Computed values

According to r2SCAN, Ca₂MgN₂ in Cmc2₁, #36 has a maximum thickness-extensional electromechanical coupling coefficient k_t² of 2.0 %, a maximum longitudinal piezoelectric strain coefficient d of 6.7 pC/N, a highest longitudinal piezoelectric stress constant of 0.63 C/m2, a maximum piezoelectric voltage constant g_33 over all directions of 46.3 mV m/N, a hydrostatic piezoelectric charge coefficient of 2.1 pC/N and a highest shear piezoelectric constant d of any crystal cut of 7.5 pC/N.
At the r²SCAN+D4 level, triclinic NbS₃ shows a smallest energy separation to the next band among states near the valence band maximum of 0.04 eV, a smallest principal effective mass of holes of 1.52 m₀, an effective hole mass m_h* along the direction of largest mass of 10.96 m₀, a vertical energy spacing from the valence band edge to the next band below of 0.60 eV, an in-plane electron effective mass anisotropy ratio (max/min) of 2.1 and a lightest in-plane electron effective mass of 0.32 m₀.
According to r2SCAN, RhIrAl2 in Fm-3m has a formation energy from the elements of -1.11 eV per atom.
According to r2SCAN, Mg₅NiB₂ in I4/mcm, #140 (spin-paired calculation) has a formation energy from the elements of 0.06 eV per atom.
According to a constant relaxation time in r²SCAN with spin-orbit coupling, zinc blende CuCl (temperature: 600, doping: 21) has a thermopower at 600 K for hole doping of 10²¹ cm⁻³ within the constant scattering time approximation of 194 μV/K.
According to r2SCAN, Ir₄SnB₂ in I4/mcm, #140 has a mass density of 15.22 g cm⁻³, an E_hull (compound itself excluded from the hull) of 215 meV/atom, a cohesive energy E_c of 6.35 eV per atom and a N(E_F) of 0.46 per eV per atom.
According to r2SCAN, KNaSn₂Br₆ in R3, #146 has a formation energy from the elements of -1.24 eV per atom.
At the HSE06 level, cubic perovskite CsSnBr₃ shows a theoretical lowest direct bandgap of 0.70 eV.
At the PBEsol level, BaRu₂B₂ in I4/mmm, #139 shows a square-wire resistivity ρ (w = 8 nm, T = 300 K) of 95.4 μΩ·cm.
According to r²SCAN+rVV10, TaTe₄ in P4/mcc, #124 has a transparency bandwidth above the lowest plasmon energy of 0.00 eV, a hyperbolic bandwidth of 0.02 eV, a CIE 1976 a,b chroma of 1, a CIE 1976 lightness (L*) of 72, a CIELAB a* of -1 and a CIE 1976 colour parameter b* of 0.00.
At the r²SCAN+rVV10 level, PbScBr₄F in C2/m, #12 shows a theoretical bandgap of 3.09 eV.
According to r2SCAN, TlAlF4 in I4/mcm (remark: without LO-TO splitting) has an ω_max(Γ) of 656 1/cm.
At the r²SCAN+U level, NaCo2AuO4 in P-6m2 shows a V/N of 10.2 A^3/atom.
According to r2SCAN, Sc₃NbH₈ in Pm3̄m, #221 has a magnetic moment per atom of 0.00 μB/atom.
At the PBE level, Ni₂Pt₃ZnH₂ in P4/mmm, #123 shows a magnetic moment per atom of 0.00 μB/atom.
At the r²SCAN+rVV10 level, TlInSn₂S₄ in C2/m, #12 shows a formation energy from the elements of -0.61 eV per atom.
At the r2SCAN level, YbHgPb in P63/mmc shows a V/N of 26.9 A^3/atom.
According to r²SCAN+rVV10, HgBN in Pma2, #28 has a magnetic moment per atom of 0.00 μB/atom.
At the r2SCAN level, Ac4PdTl12 in Im-3m shows a formation energy from the elements of -0.39 eV per atom.
At the r²SCAN+U level, La₂FeAlO₆ in R3̄, #148 shows a V/N of 11.6 A^3/atom.
According to HSE06, Ga₁₂P₁₀Se₂S in P2₁, #4 has a magnetic moment per atom of 0.00 μB/atom.
According to HSE06, Li2CeP2 in P-3m1 has a theoretical lowest direct bandgap of 1.81 eV.
According to r2SCAN, sulvanite-type Cu₃TaSe₄ (remark: without LO-TO splitting) has an ω_max(Γ) of 279 1/cm.
At the RPBE level, Li₈Ca₃MgF₁₆ in P4/nmm, #129 (compare: mixture) shows a V_RPBE of 11.62 A^3/atom and a RPBE formation energy of -3.183 eV per atom.